At the the study of adsorption in HSE06+D4 (starting from r2SCAN's structures) level, a θ-alumina(100) slab [No. 12] shows an adsorption energy of F by HSE06+D4 of 2.45 eV.